Crystal & Space group & System & Functional & Remark & Result \\
\hline
monoclinic HfO$_2$ & P2$_1$/c & Mg$_{\mathrm{Hf}}$–Ti$_{\mathrm{Hf}}$, charge -1, spin 1/2, about C1 symmetry, nucleus: O with 2 Hf at 2.01 to 2.02 Å and 1 Mg at 2.09 Å, 2.7 Å from the atom with the most spin & DD-PBE0 on HSE06 geometries & this charge is never the stable one & isotropic hyperfine interaction with the oxygen-17 nucleus -7.38 MHz; anisotropic ¹⁷O hyperfine coupling constant b (A∥ = a + 2b) -8.25 MHz; ¹⁷O quadrupole coupling constant 1.26 MHz; net unpaired spin inside the atomic Voronoi polyhedron 0.047 electrons \\
monoclinic ZrO$_2$ & - & F$_{\mathrm{O}}$–Ge$_{\mathrm{Zr}}$, charge 0, spin 1/2, on the O site with 3 Zr at a mean 2.09 Å, about C1 symmetry, nucleus: O with 3 Zr at 2.12 to 2.24 Å and 1 Ge at 2.23 Å, 2.23 Å from the atom with the most spin & DD-PBE0 on HSE06 geometries & this charge is never the stable one & isotropic hyperfine interaction with the oxygen-17 nucleus -83.1 MHz; anisotropic ¹⁷O hyperfine coupling constant b (A∥ = a + 2b) -15.1 MHz; ¹⁷O quadrupole coupling constant -1.71 MHz; net unpaired spin inside the atomic Voronoi polyhedron 0.103 electrons \\
MgO & Fm-3m & Co on Mg's site, charge +2, spin 1/2, about D3d symmetry, nucleus: O with 6 Mg at 2.09 to 2.12 Å, 3.62 Å from the atom with the most spin, mean of 2 alike & HSE & - & isotropic hyperfine interaction with the oxygen-17 nucleus -1.44 MHz; anisotropic ¹⁷O hyperfine coupling constant b (A∥ = a + 2b) -0.68 MHz; ¹⁷O quadrupole coupling constant -0.09 MHz; net unpaired spin inside the atomic Voronoi polyhedron 0.003 electrons; site-projected net spin of p character (PAW sphere) 0.002 electrons \\
HfZrO$_4$ & Pc & N$_{\mathrm{O}}$–Si$_{\mathrm{Hf}}$, polar orthorhombic phase, Hf and Zr in alternate (001) planes, charge +2, spin 1/2, on the O site with 2 Hf and 2 Zr at a mean 2.19 Å, about C1 symmetry, nucleus: O with 1 Si at 1.64 Å, 1 Hf at 2.16 Å and 1 Zr at 2.41 Å, 2.54 Å from the atom with the most spin & r2SCAN on HSE06 geometries & in a test radical the isotropic part was over 25% off the all-electron value & isotropic hyperfine interaction with the oxygen-17 nucleus -5.62 MHz; anisotropic ¹⁷O hyperfine coupling constant b (A∥ = a + 2b) -3.36 MHz \\
monoclinic Ga$_2$O$_3$ & - & Sn$_{\mathrm{Ga}}$–Zn$_{\mathrm{Ga}}$, charge +1, spin 1/2, on the Ga site with 4 O at a mean 1.84 Å and the Ga site with 6 O at a mean 2.00 Å, about Cs symmetry, nucleus: O with 2 Ga at 1.80 to 1.88 Å and 1 Zn at 1.87 Å, 2.99 Å from the atom with the most spin, mean of 2 alike & HSE & - & isotropic hyperfine interaction with the oxygen-17 nucleus -2.28 MHz; anisotropic ¹⁷O hyperfine coupling constant b (A∥ = a + 2b) -3.70 MHz; ¹⁷O quadrupole coupling constant 6.21 MHz; electric field gradient asymmetry parameter 0.40; net unpaired spin inside the atomic Voronoi polyhedron 0.019 electrons; site-projected net spin of p character (PAW sphere) 0.018 electrons \\
α-Al$_2$O$_3$ & - & F$_{\mathrm{O}}$–Hf$_{\mathrm{Al}}$, charge +1, spin 1/2, about C1 symmetry, nucleus: O with 4 Al at 1.83 to 2.01 Å, 3.48 Å from the atom with the most spin & HSE & - & isotropic hyperfine interaction with the oxygen-17 nucleus -17.4 MHz; anisotropic ¹⁷O hyperfine coupling constant b (A∥ = a + 2b) -1.72 MHz; ¹⁷O quadrupole coupling constant 2.15 MHz; electric field gradient asymmetry parameter 0.59; net unpaired spin inside the atomic Voronoi polyhedron 0.016 electrons; spin-up minus spin-down s occupation in the atom's PAW sphere 0.002 electrons \\
cubic Y2O3 & Ia-3 & Al on Y's site next to interstitial H, charge +2, spin 1/2, on the Y site with 6 O at a mean 2.28 Å, about C1 symmetry, nucleus: O with 3 Y at 2.25 to 2.35 Å, with the most spin & r2SCAN on HSE06 geometries & in a test radical the isotropic part was over 25% off the all-electron value & isotropic hyperfine interaction with the oxygen-17 nucleus -86.1 MHz; anisotropic ¹⁷O hyperfine coupling constant b (A∥ = a + 2b) -112 MHz \\